Calculated properties

DFT-LDA run on trigonal Rb2PtC2 (P-3m1, No. 164) finished: m_e* = 0.27 m0
PBEsol+D3 run on rhombohedral silver metaphosphate (R3m, No. 160) finished: m_e* = 0.43 m0
DFT (PBEsol) run on monoclinic Cs2PNO6 (Pm, No. 6), (100) in-plane biaxial strain of +1% finished: m_e* = 1.01 m0
DFT (PBE) run on orthorhombic Pb2BiNbO6 (Amm2, No. 38), (010) in-plane biaxial strain of -2% (remark: doubtful) finished: m_e* = 0.57 m0
r2SCAN meta-GGA run on rhombohedral InSc4N5 (R-3m, No. 166) finished: m_e* = 0.42 m0
vdW-DF-C09 run on Mg2SnGeO6 (R3) finished: m_e* = 0.30 m0
PBE+D3(BJ) run on monoclinic In4P3As (Cm, No. 8) finished: m_e* = 0.03 m0
DFT (PBEsol) run on monoclinic LiBi2NbO6 (Pm, No. 6), (010) in-plane biaxial strain of +2% (remark: doubtful) finished: m_e* = 0.83 m0
PW91 run on tetragonal BaCaTi2O6 (P4/mmm, No. 123), uniaxial strain ε = -1% along [001] finished: m_e* = 0.55 m0
r2SCAN meta-GGA run on Mo2SSe3 (P3m1), +2.4% uniaxial strain along [0001] finished: m_e* = 0.67 m0
SCAN run on monoclinic Cd3S2Se (Cm, No. 8) finished: m_e* = 0.13 m0
DFT (PBEsol) run on cubic Ba2ZrTiO6 (Fm-3m, No. 225) finished: m_e* = 0.59 m0